First-principles data

Task: estimate the RPA+ on r2SCAN's orbitals result for Br<sub>i</sub> migration in wurtzite AlN (q = +1) (remark: In r2SCAN another form that isn't compact lies up to 0.2 eV below the one that the barrier counts from; this method missed its lab check).
Answer: migration barrier in all three dimensions 1.65 eV

Task: estimate the r²SCAN result for the (120) surface plane of Gd<sub>2</sub>WO<sub>6</sub> (space group No. 19) (terminated by 2 O over O).
Answer: filled surface-state position with respect to the VB maximum 0.74 eV and average surface stress (f<sub>xx</sub> + f<sub>yy</sub>)/2 (positive in tension) 1.4 N/m

Task: estimate the r2SCAN with HSE06 band edges result for a B vacancy in NaPbB<sub>5</sub>O<sub>9</sub> (space group No. 14) (4e site, x = 0.41, y = 0.56, z = 0.13, in the growth limit that most favours the defect).
Answer: formation energy in the +2 charge state with the Fermi level at the valence band maximum 1.43 eV, formation energy in the +1 charge state with the Fermi level at the valence band maximum 1.89 eV, formation energy in the 0 charge state with the Fermi level at the valence band maximum 3.85 eV, formation energy in the -1 charge state with the Fermi level at the valence band maximum 6.05 eV, formation energy in the -2 charge state with the Fermi level at the valence band maximum 9.37 eV and formation energy in the -3 charge state with the Fermi level at the valence band maximum 12.16 eV

Q: What does r2SCAN+rVV10 with HSE06 band edges give for an Al dopant on a Mg site in chalcopyrite MgSnAs<sub>2</sub>?
A: The (+1/0) CTL above the VBM is 1.28 eV and the (+1/0) CTL below the CBM is 0.01 eV.

Task: estimate the HSE result for a N vacancy in GaAlN<sub>2</sub> (space group No. 26) (on the 2b lattice site at 0.5, 0.34, 0.87) (remark: further charges may be stable).
Answer: (+3/+1) CTL above the VBM 0.66 eV, (+3/+1) CTL below the CBM 3.71 eV, (+1/0) CTL above the VBM 3.77 eV, (+1/0) CTL below the CBM 0.61 eV, (0/−1) CTL above the VBM 4.11 eV and (0/−1) CTL below the CBM 0.27 eV

Q: What does DD-RSH-CAM give for interstitial H in KNdS<sub>2</sub> (space group No. 166) (remark: 4f levels left out)?
A: The (+1/−1) CTL above the VBM is 2.63 eV and the (+1/−1) CTL below the CBM is 1.23 eV.

Q: What does HSE give for Al on Si's site next to O on N's site in β-Si3N4 (space group P63/m) (remark: the host may rearrange around O_N(0))?
A: The pairing energy (neutral pair from neutral constituents, positive = bound) is 4.89 eV.

Task: estimate the r2SCAN+rVV10 result for LiPdCl<sub>4</sub> (space group No. 2).
Answer: layer thickness d (between outermost atomic centres) 2.77 Å, interlayer spacing in the crystal 5.66 Å and minimum interlayer atom–atom distance 3.51 Å

Q: What does r²SCAN give for the (010) surface plane of Hg(OH)F (space group No. 19) (terminated by OF over Hg<sub>2</sub>H<sub>2</sub>, from the bulk band edges)?
A: The ionization potential (IP) is 6.97 eV.

Task: estimate the r²SCAN result for the (11-20) surface plane of Sc<sub>4</sub>Pt<sub>3</sub>Zn (space group No. 166) (terminated by Sc<sub>4</sub>Pt<sub>3</sub>Zn over Sc<sub>4</sub>Pt<sub>3</sub>Zn).
Answer: average surface stress (f<sub>xx</sub> + f<sub>yy</sub>)/2 (positive in tension) 2.0 N/m

Q: What does DD-RSH-CAM give for Li on La's site in Li5La5Si4N12 (space group P-4b2) (site 2d at 0 0.5 0.5)?
A: The (−1/−2) CTL above the VBM is 1.30 eV and the (−1/−2) CTL below the CBM is 2.70 eV.

Q: What does r2SCAN with HSE06 band edges give for an O self-interstitial in cubic Y<sub>2</sub>O<sub>3</sub> (space group No. 206) (defect formation energy minimized over growth conditions)?
A: The formation energy in the +1 charge state with the Fermi level at the valence band maximum is 1.27 eV, the formation energy in the 0 charge state with the Fermi level at the valence band maximum is 2.05 eV, the formation energy in the -1 charge state with the Fermi level at the valence band maximum is 4.12 eV and the formation energy in the -2 charge state with the Fermi level at the valence band maximum is 5.92 eV.